a learned potential, harmonic, on a structure that the potential relaxed and DFT didn't gives Cu2HgSiS4 (Pmn21) (element: Hg) a wavenumber of the lowest-lying q = 0 optical phonon computed with an ML potential (negative for an unstable mode) of 34 cm-1, a MLIP highest zone-center phonon frequency without the non-analytical correction of 544 cm-1, a minimum phonon frequency over cell-doubling q-points with a machine-learned interatomic potential (negative values denote imaginary frequencies) of 33 cm-1, a frequency of the most unstable phonon mode with a machine-learned interatomic potential (negative, or 0 if all modes are stable) of 0 cm-1, a phonon ω_max (MLIP) of 561 cm-1 and a mean phonon frequency ⟨ω⟩ (MLIP) of 228 cm-1.
a learned potential, harmonic, on a structure that the potential relaxed and DFT didn't predicts that potassium nickel germanide (KNi3Ge2) (P63/mmc) has a wavenumber of the lowest-lying q = 0 optical phonon computed with an ML potential (negative for an unstable mode) of 31 cm-1, a MLIP highest zone-center phonon frequency without the non-analytical correction of 283 cm-1, a minimum phonon frequency over cell-doubling q-points with a machine-learned interatomic potential (negative values denote imaginary frequencies) of 21 cm-1, a frequency of the most unstable phonon mode with a machine-learned interatomic potential (negative, or 0 if all modes are stable) of 0 cm-1, a phonon ω_max (MLIP) of 295 cm-1 and a mean phonon frequency ⟨ω⟩ (MLIP) of 164 cm-1.
a learned potential, harmonic, on a structure that the potential relaxed and DFT didn't gives Mg24Ni3O32SnZn4 (I4/mmm) a wavenumber of the lowest-lying q = 0 optical phonon computed with an ML potential (negative for an unstable mode) of 128 cm-1, a MLIP highest zone-center phonon frequency without the non-analytical correction of 633 cm-1, a minimum phonon frequency over cell-doubling q-points with a machine-learned interatomic potential (negative values denote imaginary frequencies) of 96 cm-1, a frequency of the most unstable phonon mode with a machine-learned interatomic potential (negative, or 0 if all modes are stable) of 0 cm-1, a phonon ω_max (MLIP) of 668 cm-1 and a mean phonon frequency ⟨ω⟩ (MLIP) of 368 cm-1.
a learned potential, harmonic, on a structure that the potential relaxed and DFT didn't predicts that (NH4)8Ge(TeBr6)3Br6 (Pm-3m) has a wavenumber of the lowest-lying q = 0 optical phonon computed with an ML potential (negative for an unstable mode) of -101 cm-1, a MLIP highest zone-center phonon frequency without the non-analytical correction of 3444 cm-1, a minimum phonon frequency over cell-doubling q-points with a machine-learned interatomic potential (negative values denote imaginary frequencies) of -100 cm-1, a frequency of the most unstable phonon mode with a machine-learned interatomic potential (negative, or 0 if all modes are stable) of -101 cm-1 and a phonon ω_max (MLIP) of 3444 cm-1.